Compound; System; Functional; Fluorine-chlorine distance in the transition-state geometry, for the bond that breaks [Å]; Lower limit of the imaginary vibrational frequency at the transition state [cm^-1]
β-phase Si₃N₄(0001) with mixed surface termination, 6.0 NH₂ plus 6.0 NH per nm²; "etch step ClF3(g) → ClF2 (near the surface, with no covalent bond to it) + F (on its neighbour N), with none of the surface's bonds parted, where the ClF2 is held as an anion (the first reaction of ClF3 near the Si-N back bond of (*N)SiF3; once the site has reacted with 2 HF; the site also has a dative bond to *NH2), 1.50 nm² cell"; r2SCAN+rVV10; 1.94; 28